1. CuAlTe2 (I-42d), (110) surface, 6.5 Å film: SevenNet-0 (machine-learned potential) surface energy 0.23 J/m²
2. CoAl, (100) film, about 8 Å thick (on the ordered crystal's own axes), with Ge for the outermost Al: GGA-PBE work function 4.46 eV
3. CoAl₆, (100) film, thickness ≈ 9 Å, indexed as {310} in the underlying cubic cell: r2SCAN+rVV10 work function 4.21 eV
4. Ag₄Br₃Cl (P-43m, No. 215): PET-MAD-S 1.6 (machine-learned potential) formation energy -0.53 eV per atom
5. Al5InP4As2 (Cm): HSE computed band gap 2.46 eV
6. Ta₂PdS₆ (C2/m, No. 12), sheet, 1L nanosheet: PBE+D3(BJ) cleavage energy 0.51 J/m²
7. TlBi (F-43m, No. 216), (110) surface plane, 4.8 Å slab: r2SCAN+SOC electron affinity 3.97 eV
8. Hf2MoWO10 (Cm), neutral Hf vacancy (site 1 of 2), 28-atom cell, from the pure elements: r²SCAN (remark: doubtful: it includes the strain energy of another functional's geometry) formation energy 14.76 eV
9. YAlO₃ (R-3c, No. 167), (11-20) surface plane, 10.5 Å slab: SevenNet-l3i5+D3(BJ) (machine-learned potential) surface energy 1.65 J/m²
10. PdCo₂ (P-3m1, No. 164), (10-10) surface plane, 4.6 Å slab: GGA-PBE work function 4.66 eV
11. rock-salt GeC (Fm-3m), N substituting for C, 1 in 16: r²SCAN lattice constant a 4.337 Å, mean distance from the doped site to its 6 nearest neighbours 2.183 Å, change in volume per atom -0.458 %
12. gray As (R-3m, No. 166), Bᵢ×, supercell size: 32 atoms, reference: pure elements: DFT-LDA (remark: doubtful: it includes the strain energy of another functional's geometry) formation energy 2.50 eV
13. LaNbO4 (I41/a), (001) surface, 5.7 Å film: WC surface energy 0.74 J/m²
14. Ru₂Al₃ (I4/mmm, No. 139), (001) surface plane, 14.3 Å slab: GGA-PBE mean distance to the nearest neighbour 2.543 Å, distance between the film's outermost nuclei 12.61 Å, shortest distance between two atoms 2.489 Å
15. MnFe (P4/mmm), (110) surface, 6.9 Å film: MACE-MPA-0 (machine-learned potential) surface energy 2.81 J/m²
16. Au (Fm-3m), In substituting for Au, 6.25% In: DFT-LDA (remark: doubtful: the k-mesh, or the interpolation on it, may be too coarse) density of states within about 0.4 eV of the Fermi level 0.304 states/eV per atom